Computed values

1. CaPb2SnTe4 (P2/m), neutral tin-on-tellurium antisite (next to 1 Ca, 3 Pb and 2 Sn), 32-atom cell, from the pure elements: LDA (remark: doubtful: it includes the strain energy of another functional's geometry) formation enthalpy 2.15 eV
2. Ca2Pt3InAl4 (P-4m2): r²SCAN formation enthalpy -0.90 eV per atom
3. MgCoGe (P4/nmm), (100) surface, 17.3 Å film: PBEsol electronic density of states near the Fermi level (within about 0.2 eV) 0.735 states/eV per atom
4. NaInSe2(11-20) surface (R-3m), 6.0 Å film: PBE0@PBE CBM depth below vacuum 3.18 eV
5. LaPdGaN (P4/nmm): PBEsol electronic density of states near the Fermi level (within about 0.4 eV) 0.346 states/eV per atom
6. H6Cu3NiO6Cl2 (R-3m): GW (G₀W₀@r²SCAN) (remark: doubtful) calculated widest band gap in the vicinity of the Fermi level 3.393 eV, calculated energy gap between occupied and unoccupied states 3.393 eV
7. V3W5(110) surface (P4/mmm), 6.5 Å film: PBEsol calculated band gap 0.00 eV
8. Zr2PdS4 (I41/amd), boron dopant on a sulfur site, 1 in 16: r²SCAN (remark: doubtful: the moment doesn't fit the electron count, so bands are partly filled on this k-mesh) total spin moment ms of the cell 1.121 μ_B, maximum local spin moment 0.160 μ_B
9. ordered Sn0.125Ge0.75Si0.125 (Cm), neutral germanium monovacancy (site 4 of 12), 32-atom cell: PBEsol electronic density of states near the Fermi level (within about 0.4 eV) 0.181 states/eV per atom
10. ScTaGa(100) surface (P4/nmm), 9.7 Å film: r²SCAN+D3(BJ)-ATM surface energy σ 2.27 J/m2
11. LaCoN3 (C2/m), neutral F interstitial, 30-atom cell: r²SCAN total spin moment ms of the cell 1 μ_B, maximum local spin moment 0.276 μ_B
12. Hf2BN (Cmcm), (100) surface, 8.3 Å film: r²SCAN+SOC work function 3.92 eV